SrBe2N2 (I4/mcm), S substitutional on N by DD-RSH-CAM => transition level above valence band (+1/0) 3.80 eV, transition level below conduction band (+1/0) 0.04 eV
Bi3Se2S2(40-1) (C2/m), Bi termination above S by r2SCAN+rVV10 => work function 4.2 eV
MgO, migration of the F interstitial, +1 charge state by HSE06 (remark: At the highest saddle the closed shell isn't the lowest electronic state; this method missed its lab check) => migration barrier (in all three dimensions) 3.26 eV
beta-Ga2O3 (C2/m), Hf on Ga's site next to Si on Ga's site by PBE0 => binding energy (positive if they attract) (Hf_Ga(+1) + Si_Ga(+1) → Hf_Ga–Si_Ga(+2)) -0.22 eV